Calculated properties

Crystal & System & Method & Remark & Segregation energy E$_{seg}$, referenced to the lowest-energy site in bulk Ru (negative means segregation is favorable) [eV] \\
\hline
interstitially dissolved oxygen at the asymmetric 86° boundary between (8 $\bar{9}$ 1 5) and (4 $\bar{3}$ $\bar{1}$ $\bar{1}$5) facing planes in hcp ruthenium & MLIP stability rank 3/143 (rank 1 most stable), solute coverage 0.97 atoms/nm² & r²SCAN & not checked against measurements & -2.10 \\